First-principles data

Zr4CuGe (P4/mcc); r²SCAN; bulk modulus K: 119 GPa
LiPd3In4 (Im-3m); r²SCAN; bulk modulus K: 106 GPa
arsenopyrite-type FeAsTe; r2SCAN+rVV10; bulk modulus K: 123 GPa
monoclinic GaAlO3 (C2/m); r²SCAN; bulk modulus K: 194 GPa